clean Mo(110) vs. a-Si<sub>3</sub>N<sub>4</sub> bearing 4.3 NH<sub>2</sub>/nm² and 4.3 NH/nm², initial uptake of bis(tert-butylimido)bis(dimethylamido)molybdenum after the inhibitor acetic acid (100 Pa; a layer with a one-molecule gap in each cell wherever it stays), 10 Pa precursor partial pressure by transition-state theory on rev-vdW-DF2//r²SCAN+rVV10 (no better than guessing on published processes) (remark: this method missed its lab check on sticking probabilities; first steps on ideal surfaces, not a film's selectivity; one patch of a glass that a learned potential made; the slab has a lower form; this approach missed its lab check on selectivity; uptake on Si3N4 is rough) -> log10 of the uptake rate on Mo(110) over that on Si3N4 (150 °C) 2.8